Simulation summary

We ran RPBE//rev-vdW-DF2 on breakdown of SiI(CH3)2 already adsorbed on copper (111) into SiICH3* and CH3* (remark: not checked against measurements; an adsorbate has partly split) and found that its reaction energy with each species adsorbed separately is 2.98 eV. We ran PBE0-D3(BJ)/SMD//B3LYP-D4 on the aqueous cleavage of the Si-O bond of Si(OSiH3)2(CH3)-OSiH3 (a cluster model of a low-k organosilicate) by H2O2 (keeping its O-O bond) (3 additional explicit water molecules, 1 M etchant, associative mechanism) (remark: this method missed its lab check) and found that its maximum Gibbs energy rise from the reactants or any minimum to a later transition state at 25 °C is 107.7 kJ/mol and its log10 of the per-bond transition state theory rate in s⁻¹ at 25 °C in 1 M etchant is -6.1.